First-principles data

ordered Hg0.5Zn0.5Te [P-4m2], Hg self-interstitial, Δμ at the growth limit of lowest defect ΔHf
functional: r2SCAN+rVV10 with HSE06 band edges
remark: further charges may be stable
formation energy for EF in the middle of the band gap: 1.51 eV

LiLaC2O6 [C2/c], at a temperature of 600 K
functional: r²SCAN
lattice thermal conductivity κL of an individual 100 nm crystallite along the a axis: 1.7 W/m·K
phonon thermal conductivity in the b direction inside one 100 nm grain: 1.2 W/m·K
κL along c in a single 100 nm grain: 1.3 W/m·K

ZnIrFe14 [Cmmm]
functional: r2SCAN + spin-orbit coupling
anisotropy constant K: 0.21 MJ/m³
MCA energy: 0.018 meV per magnetic atom
anisotropy field: 0.23 T
κ (magnetic hardness): 0.23
theoretical maximum energy product: 379 kJ/m³

shimazakiite-4O (dicalcium diborate), p-type conduction
functional: HSE06 + spin-orbit coupling
remark: The holes are so heavy that they may hop rather than move in bands, which the calculation assumes
(S²σ/τ)_max at T = 300 K: 5.9 ×10¹⁰ W/(m K² s)
(S²σ/τ)_max at T = 600 K: 8.1 ×10¹⁰ W/(m K² s)
(S²σ/τ)_max at T = 900 K: 9.4 ×10¹⁰ W/(m K² s)